Calculated properties

Mg2In3Sn4 in C2/m / r²SCAN / reflectance (λ = 450 nm): 76 % / reflectance (λ = 550 nm): 75 % / reflectance (λ = 633 nm): 74 % / reflectance (λ = 650 nm): 74 %